Computed values

La3YIn (Cmcm) | r²SCAN | elastic constant C44 19.5 GPa | elastic constant C55 29.3 GPa | elastic constant C66 27.1 GPa
intermetallic CePtAl₅ (#123) | r²SCAN | optical dielectric constant (real part, 633 nm) -0.80 | imaginary part of the dielectric function at 633 nm 22
zinc hafnium nitride (ZnHfN₂) (#156) | r²SCAN | pressure derivative of the band gap 1.5 meV/GPa | computed band-gap deformation potential dE_g/d ln V -0.30 eV | computed dE_g^dir/d ln V -6.56 eV | incompressibility K 200 GPa
lithium bismuth palladium oxide (LiBiPd₂O₄) (#129) | r²SCAN | average Li Bader charge 0.89 e | average Bi Bader charge 1.71 e | average Pd Bader charge 0.84 e | average O Bader charge -1.07 e
Sb₂OTe₂ (#12) | r²SCAN+rVV10 | cell volume per atom 27.7 Å^3/atom
Pb₂HgO₂(SO₄) (#5) | r²SCAN + SOC | VB spin splitting 4 meV | linear-in-k valence-band spin-splitting parameter 0.09 eV Å | conduction-band spin splitting 24 meV | conduction-band spin-splitting constant α 0.31 eV Å
intermetallic CaRuSn (#129) | r²SCAN | V_zz(Ca) -0.99 ×10²¹ V/m² | asymmetry parameter of the electric field gradient at Ca 0.00 | magnitude of C_Q(Ca) 0.974 MHz | highest Ca NQR frequency 0.209 MHz | V_zz(Ru) 5.71 ×10²¹ V/m² | asymmetry parameter of the electric field gradient at Ru 0.00
Rb₂Ag(CO₃)₂ (#12) | HSE06 | computed band gap 1.82 eV
PtSiSb (P21/c) | HSE06 | computed smallest valence-to-conduction band separation at the same k-point 0.67 eV | computed band gap in the presence of spin-orbit coupling 0.38 eV | computed min. direct gap (incl. SOC) 0.68 eV
Ra₂Cu₃O₄Br₂ (#139) | r²SCAN+U | number of electrons in occupied 3d states per Cu atom 9.2 | occupied Cu 3d band center relative to the valence band maximum -4.38 eV | number of electrons in occupied 2p states per O atom 5.3 | occupied O 2p band center relative to the valence band maximum -3.31 eV | number of electrons in occupied 4p states per Br atom 5.8 | occupied Br 4p band center relative to the valence band maximum -2.71 eV
sodium osmium chloride (NaOsCl₆) (#84) | r²SCAN+rVV10 | ab-plane hole mass 7.2 m_0 | effective hole mass along the crystallographic c axis 12 m_0
cerium gadolinium tantalum oxide (CeGd₂TaO₇) (#63) | r²SCAN+U | number of electrons in occupied 4f states per Gd atom 7.1 | occupied Gd 4f band center relative to the valence band maximum -4.65 eV | number of electrons in occupied 5d states per Ta atom 2.3 | occupied Ta 5d band center relative to the valence band maximum -6.31 eV | number of electrons in occupied 2p states per O atom 4.9 | occupied O 2p band center relative to the valence band maximum -4.56 eV
Bi₂Se₂S (#71) | r²SCAN+rVV10 | average Bader volume per Bi atom 22.9 Å3 | average Bader volume per Se atom 33.8 Å3 | average Bader volume per S atom 31.4 Å3
sodium thorium cobalt hydride (NaThCoH₆) (#216) | r²SCAN | cell volume per atom 9.4 Å^3/atom
intermetallic Hf₃Zr₃AlBi₂ (#189) | r²SCAN | reflectance at 450 nm 43 % | reflectance at 550 nm 55 % | reflectance at 633 nm 55 % | reflectance at 650 nm 55 %
Cu5PS4Cl2 (Amm2) | r²SCAN | ΔE_hull 46 meV atom⁻¹ | E_coh 3.51 eV/atom | density ρ 4.44 g/cc